First-principles data

1. CuAsS2 (R-3): r2SCAN average Bader charge of Cu 0.53 e, average Bader charge of As 0.80 e, average Bader charge of S -0.66 e
2. VFe₂Ru intermetallic (F4̄3m): r2SCAN N_3d(EF) of V in states/(eV·V atom) 0.40, N_3d(EF) of Fe in states/(eV·Fe atom) 0.31, N_4d(EF) of Ru in states/(eV·Ru atom) 0.19
3. SbP₄O₁₂ (C2/c): r2SCAN shifted to the HSE06 gap calculated energy difference ΔE (absorption onset minus band gap) 0.02 eV, direct-transition absorption onset at α = 10 × 10⁴ cm⁻¹ 1.31 eV, α_dir(589 nm) 0.00 per μm, ideal solar cell efficiency for a 0.5 μm thick absorber with direct absorption only 7.4 %
4. potassium thallium indium chloride KTl₂InCl₆ (R3̄): r2SCAN+rVV10 avg. Bader vol. (K) 20.7 Å3, avg. Bader vol. (Tl) 34.5 Å3, avg. Bader vol. (In) 13.3 Å3, avg. Bader vol. (Cl) 32.4 Å3